Task: estimate the r2SCAN meta-GGA result for Ta<sub>2</sub>NbSnC<sub>2</sub> (space group P6<sub>3</sub>/mmc).
Answer: magnetization M 0.00 μB per atom

Q: What does r2SCAN meta-GGA give for TlTa<sub>2</sub>S<sub>4</sub> (space group Pmc2<sub>1</sub>)?
A: The magnetization M is 0.00 μB per atom.